Simulation summary

Crystal, Theory, Remark, 0 K thermochemical threshold energy [eV]
the gas-phase dissociative electron attachment e⁻ + Ge(allyl)2 → Ge(allyl) + allyl⁻, B2GP-PLYP-D3(BJ)//ωB97X-D3(BJ), not checked against measurements, 1.60